Computed values

B38 N37 Si1 (P3) was studied in r2SCAN, where its cell volume per atom equals 10.8 Å3/atom.
Bi1 Se4 Te1 (P2/m) was studied in optB86b-vdW, where its calculated energy band gap equals 0.00 eV.
Cs1 O4 Rb1 Sc2 (P4/nmm) was studied in r2SCAN+rVV10, where its volumetric mass density equals 4.27 g/cm^3, its decomposition energy ΔEd (compound minus competing phases) equals 24 meV per atom and its atomisation energy per atom equals 5.64 eV/atom.
Hf1 Os8 Sc3(0001) surface (P3m1) was studied in r2SCAN, where its surface energy γ equals 2.68 J/m^2.